clean TiN (100) facet, reaction Ru(EtCp)2 → C14H17Ru* + H* (by C-H scission, on the surface's metal atoms; Ru(EtCp)2 = bis(ethylcyclopentadienyl)ruthenium) at a full inhibitor layer of (dimethylamino)dimethyl(octyl)silane (bound by SiMe2(nOct)(NMe2) → SiC12H28N* + ½ H2; 1.1 per nm²), 1.78 nm² of surface per supercell
functional: r²SCAN+rVV10
interatomic distance between the reacting carbon and hydrogen atoms at the transition state: 1.69 angstrom
interatomic distance between the reacting hydrogen and titanium atoms at the transition state: 2.06 angstrom
interatomic distance between the reacting carbon and titanium atoms at the transition state: 2.29 angstrom

clean ruthenium (0001) surface, reaction HfCp2Me2 → C12H15Hf* + H* (by C-H scission; HfCp2Me2 = bis(cyclopentadienyl)dimethylhafnium) at a full inhibitor layer of bis(dimethylamino)dimethylsilane (bound by SiMe2(NMe2)2 → SiC6H17N2* + ½ H2; 1.9 per nm²), less one molecule per cell,, 1.57 nm² slab cell, gas phase at 10 Pa
functional: transition-state theory on rev-vdW-DF2//r²SCAN+rVV10
remark: not checked against measurements; with estimated vibrations
E_a(from adsorbed state, 250 °C) in the Arrhenius rate law: 0.54 eV
log10 of the first-order rate constant for reaction of the adsorbed species, in s⁻¹, at 250 °C: 7.9
log k_b (base 10, backward reaction, s⁻¹) at 250 °C: 4.7
log10 of the probability of reaction per gas-surface collision at 250 °C: 0.0

bare Mo(110), Mo(CO)6 adsorbed on a full inhibitor layer of octylphosphonic acid (bound by OctPO3H2 → PC8H18O3* + ½ H2; 5.9 per nm²), less one molecule per cell,, 1.54 nm² cell, gas at 10 Pa
functional: transition-state theory on rev-vdW-DF2//r²SCAN+rVV10
remark: not checked against measurements; the reference layer relaxed to a lower form; with estimated vibrations
common logarithm of the fraction of sites occupied by the intact molecule at equilibrium at 250 °C, disregarding reactions: -8.5

amorphous Al2O3 with 7.2 OH per nm², reaction [C6H6N]* + GaCl3 → Cl* + [C6H6N]GaCl2 at a full inhibitor layer of aniline (bound by aniline + OH* → C6H6N* + H2O; 4.5 per nm²), 1.11 nm² cell
functional: r²SCAN+rVV10
remark: not checked against measurements; one patch of a glass that a learned potential made; the slab has a lower form
E(separated products) − E(separated reactants): 0.26 eV